Computed values

Compound	System	Functional	Remark	Log10 of the forward rate constant in s⁻¹ (200 °C)	Log10 of the forward rate constant in s⁻¹ (300 °C)	Log10 of the forward rate constant in s⁻¹ (400 °C)	Log10 of the reaction probability per collision from the gas (300 °C, if the layer doesn't block it)
reaction Rh(EtCp)(chd)* → Rh(cyclo[CH2CHCHCHCHCH])(EtCp)* + H* on Rh(111) precovered with 5.7 NH per nm²	1.57 nm² cell, chd: 1,3-cyclohexadiene	harmonic transition-state theory on r2SCAN+rVV10//rev-vdW-DF2	the same calculation in rev-vdW-DF2 missed its lab check on clean surfaces' barriers; the slab's lower magnetic state isn't used; may be too fast, as any rise to the separated fragments isn't counted	0.5	2.7	4.3	-4.8